Computed values

r2SCAN meta-GGA gives Mg at the Σ7 (0001) twist grain boundary in hcp Ru (substituting on the most compressed Ru site, one solute atom per 1.33 nm²) (remark: this method missed its lab check) an energy change on moving the solute from a substitutional site in bulk Ru to the segregation site of -0.16 eV.